Task: estimate the DFT (r2SCAN) result for a neutral Sn vacancy (next to 4 Se and 2 Te) in PbSnSeTe [Pmm2] (32-atom cell, from the pure elements).
Answer: formation energy E_f 0.94 eV

Q: What does hybrid DFT (HSE06) give for the point defect Si_Sb in Gd₃Cu₃Sb₄ [I4̄3d] (1 of 16 replaced) (remark: doubtful)?
A: The calculated largest spacing between adjacent energy levels near the Fermi level is 0.486 eV.

Q: What does HSE12s give for Ru2CuAl3 [P4/nmm]?
A: The density of states within about 0.4 eV of the Fermi energy is 0.230 states/eV per atom.

Q: What does PET-OMat-S (machine-learned potential) give for the point defect Co_Os in Li₄OsH₆ [R3̄c] (1 of 4 replaced)?
A: The ΔE_sub is 0.71 eV.

Task: estimate the DFT (r2SCAN) result for the (101) ThCr2Si2-type RbCo₂Se₂ surface (slab thickness = 11.0 Å).
Answer: net magnetic moment μ 0.97 μ_B/atom

Task: estimate the DFT (r2SCAN) result for the (100) IrNi surface [I4₁/amd] (slab thickness = 5.4 Å).
Answer: density of states within about 0.2 eV of the Fermi energy 1.526 states/eV per atom

Task: estimate the TM result for Sr4PSbI2 [P2/m] (remark: doubtful).
Answer: electron effective mass 0.38 m₀

Q: What does optB88-vdW give for the point defect Ru_Sc[0] in ScRu₂Ge₂ [I4/mmm] (25-atom supercell, elemental reference states) (remark: doubtful: it includes the strain energy of another functional's geometry)?
A: The formation energy E_f is 4.04 eV.

Task: estimate the DFT (r2SCAN) result for SnTeO₅ [C2/c].
Answer: electron effective mass 0.42 m₀

Q: What does DFT (r2SCAN) give for the (110) surface of SrAuBi [F-43m] (7.5 Å film)?
A: The calculated electronic band gap is 0.55 eV.

Q: What does DFT-LDA give for the point defect Ta_Cu[0] in TiTaCu₂Ge₄ [P4mm] (32-atom supercell, elemental reference states) (remark: doubtful: it includes the strain energy of another functional's geometry)?
A: The formation energy E_f is 1.20 eV.

Q: What does DFT-LDA give for the (100) Ir₂Si surface [Pnma] (slab thickness = 13.1 Å)?
A: The calculated electronic band gap is 0.00 eV.

Task: estimate the DFT (PBEsol) result for the (101̄0) La₄AsTe₃ surface [R3̄m] (slab thickness = 6.4 Å).
Answer: surface energy 1.03 J m⁻²

Q: What does hybrid DFT (HSE06) give for the point defect V_Zr[0] (site 1 of 2) in Zr₂Nb₂WC₅ [Cm] (30 atoms/cell)?
A: The density of states within about 0.4 eV of the Fermi energy is 0.202 states/eV per atom.

Task: estimate the LAK result for a neutral Al vacancy in MgPt2Al [I4/mmm] (32-atom cell, from the pure elements) (remark: doubtful: it includes the strain energy of another functional's geometry).
Answer: formation energy E_f 1.43 eV

Q: What does DFT (r2SCAN) give for the point defect Au_Ga in wurtzite GaP [P6₃mc] (1 of 18 replaced)?
A: The unit-cell parameter a is 3.835 Å, the c lattice constant is 6.367 Å, the avg. dopant–NN distance (4 neighbors) is 2.401 Å and the relative change in volume per atom is 0.153 %.

Q: What does PBEsol+DMFT give for the point defect Nb_Hf (site 2 of 3) in Hf₃ZrS₇Se [Pm] (1 of 6 replaced)?
A: The largest lasting magnetic moment of any d shell in the paramagnetic regime is 0.456 μ_B and the max. d-shell μ_inst is 1.680 μ_B.

Task: estimate the BEEF-vdW result for the point defect Pd_Al[0] (4-fold site) in LaPd₂Al₂ [P4/nmm] (30 atoms/cell).
Answer: density of states within about 0.4 eV of the Fermi energy 0.704 states/eV per atom

Task: estimate the r²SCAN+SOC result for the point defect V_Zn[0] in Sc₄IrPt₂Zn [R3̄m] (32 atoms/cell).
Answer: density of states within about 0.4 eV of the Fermi energy 0.460 states/eV per atom

Q: What does HISS give for the point defect Pt_Pd in PdCoO₂ delafossite (dopant: Pt, 25%)?
A: The density of states within about 0.4 eV of the Fermi energy is 0.063 states/eV per atom.

Q: What does HSEsol give for CaAuBiSe₃ [P2₁/m]?
A: The calculated electronic band gap is 0.58 eV.

Task: estimate the r²SCAN+rVV10 result for Co substituting for Cu in Cu2NiAsS4 [I-42m] (1 in 8).
Answer: density of states within about 0.4 eV of the Fermi energy 0.534 states/eV per atom

Q: What does HISS+SOC give for Sr₃P₂ [P3̄m1]?
A: The calculated electronic band gap is 1.41 eV.

Task: estimate the DFT (r2SCAN) result for Sn substituting for Ga (site 2 of 2) in Ga3BP4 [P-4m2] (1 in 12).
Answer: unit-cell parameter a 3.712 Å, c lattice constant 10.58 Å, avg. dopant–NN distance (4 neighbors) 2.470 Å and relative change in volume per atom 1.625 %